First-principles data

[DFT-HSE06] beryllium telluride [#216] (remark: doubtful: it includes the strain energy of another functional's geometry): formation energy per atom = -0.49 eV atom⁻¹
[MACE-MPA-0 (machine-learned potential)] LiRu2Si [#225]: formation energy per atom = -0.35 eV atom⁻¹
[r2SCAN-L] ScAgSSe [#160]: formation energy per atom = -1.31 eV atom⁻¹
[r2SCAN+SOC] SrAg2SiS3Se [#1]: formation energy per atom = -1.00 eV atom⁻¹
[DFT-HSE06] C3Si5 [#160]: formation energy per atom = 0.06 eV atom⁻¹
[DFT-r2SCAN] NaLa2TaS5O [#1]: formation energy per atom = -2.10 eV atom⁻¹
[DFT-r2SCAN] ScNi4Ga [#216]: formation energy per atom = -0.42 eV atom⁻¹
[DFT-r2SCAN] Cu2Au3Sn [#12] (remark: doubtful: it relaxed to a cell whose proportions differ from the given one's by over 8%): formation energy per atom = 0.01 eV atom⁻¹
[DFT-HSE06] In3B2NAs4 [#160]: formation energy per atom = 0.20 eV atom⁻¹
[DFT-r2SCAN] WMoSe4 [#160] (remark: doubtful: it includes the strain energy of another functional's geometry): formation energy per atom = -0.67 eV atom⁻¹
[PET-OMat-S (machine-learned potential)] Ba2SrMg2As4 [#12]: formation energy per atom = -0.98 eV atom⁻¹
[DFT-r2SCAN] MgSc2Pd3 [#123]: formation energy per atom = -0.87 eV atom⁻¹